F in place of one N atom 4.8 Å below the N-terminated ε-TaN(10-11) surface
functional: rev-vdW-DF2
F z-coordinate relative to the top atoms of the clean slab (positive towards vacuum): -4.78 Å
F off-centering distance: 0.06 Å
shortest d(F–Ta): 2.11 Å
net Bader charge of F: -0.85 e
maximum atomic displacement d_max in the host: 0.14 Å

F-doped W(110) (one substitutional dopant, site 2.2 Å below the surface)
functional: rev-vdW-DF2
F z-coordinate relative to the top atoms of the clean slab (positive towards vacuum): -1.58 Å
F off-centering distance: 0.59 Å
shortest d(F–W): 2.16 Å
net Bader charge of F: -0.76 e
maximum atomic displacement d_max in the host: 0.14 Å

F_Si in the topmost plane of tetragonal MoSi2(112) (Si termination), F does not stay on-site when relaxed
functional: rev-vdW-DF2
F z-coordinate relative to the top atoms of the clean slab (positive towards vacuum): 0.86 Å
F off-centering distance: 2.11 Å
shortest d(F–Si): 1.66 Å
net Bader charge of F: -0.87 e
maximum atomic displacement d_max in the host: 0.27 Å

transition state for F diffusion into Al(111), fluorine coverage 2.0 nm⁻², connecting the most favorable sites at most 2.15 Å and 2.15–4.3 Å beneath the surface
functional: rev-vdW-DF2
F z-coordinate relative to the top atoms of the clean slab (positive towards vacuum): -2.47 Å
shortest d(F–Al): 1.85 Å
net Bader charge of F: -1.10 e

one F atom in Mo(100) (substitutional site, top surface layer), F does not stay on-site when relaxed
functional: rev-vdW-DF2
remark: metastable, as the impurity lies lower away from the site
F z-coordinate relative to the top atoms of the clean slab (positive towards vacuum): 0.34 Å
F off-centering distance: 1.50 Å
shortest d(F–Mo): 2.13 Å
net Bader charge of F: -0.74 e
maximum atomic displacement d_max in the host: 0.35 Å

F in place of one Si atom in the top plane of the Ru/Si-terminated CsCl-type RuSi(110) surface, F does not stay on-site when relaxed
functional: rev-vdW-DF2
F z-coordinate relative to the top atoms of the clean slab (positive towards vacuum): 1.48 Å
F off-centering distance: 2.36 Å
shortest d(F–Si): 1.70 Å
net Bader charge of F: -0.84 e
maximum atomic displacement d_max in the host: 0.26 Å

F_Ni defect 4.0 Å beneath the Ni/Si-terminated (111) surface of NiSi, shortest axis b, longest axis c, fluorine relaxes out of the lattice site
functional: rev-vdW-DF2
F z-coordinate relative to the top atoms of the clean slab (positive towards vacuum): -4.54 Å
F off-centering distance: 1.00 Å
shortest d(F–Si): 1.83 Å
net Bader charge of F: -0.98 e
maximum atomic displacement d_max in the host: 0.46 Å

transition state for F diffusion into Si-terminated TaSi2(10-12), fluorine coverage 1.0 nm⁻², connecting the most favorable sites at most 2.15 Å and 2.15–4.3 Å beneath the surface
functional: rev-vdW-DF2
remark: the saddle leads to a state with a displaced host atom
F z-coordinate relative to the top atoms of the clean slab (positive towards vacuum): -3.12 Å
shortest d(F–Si): 1.79 Å
shortest d(F–Ta): 2.06 Å
net Bader charge of F: -0.95 e

C54-TiSi2(111) slab with one F atom substituted at the Ti site 1.0 Å below its Si-terminated surface, fluorine atom shifts off its nominal site on relaxing, crystal axes a < b < c
functional: rev-vdW-DF2
remark: the clean surface is partly reconstructed
F z-coordinate relative to the top atoms of the clean slab (positive towards vacuum): 0.86 Å
F off-centering distance: 2.30 Å
shortest d(F–Si): 1.66 Å
net Bader charge of F: -0.88 e
maximum atomic displacement d_max in the host: 0.30 Å

substitutional F at the Cu site 3.5 Å below the Al-terminated θ-CuAl2(001) surface, F does not stay on-site when relaxed
functional: rev-vdW-DF2
F z-coordinate relative to the top atoms of the clean slab (positive towards vacuum): -3.38 Å
F off-centering distance: 1.47 Å
shortest d(F–Al): 1.83 Å
net Bader charge of F: -1.03 e
maximum atomic displacement d_max in the host: 0.35 Å

interstitial F in the Ir(111) subsurface, areal fluorine concentration 1.7 nm⁻², lowest-energy configuration with the atom 2.15–4.3 Å below the surface
functional: rev-vdW-DF2
F z-coordinate relative to the top atoms of the clean slab (positive towards vacuum): -3.49 Å
shortest d(F–Ir): 1.99 Å
net Bader charge of F: -0.62 e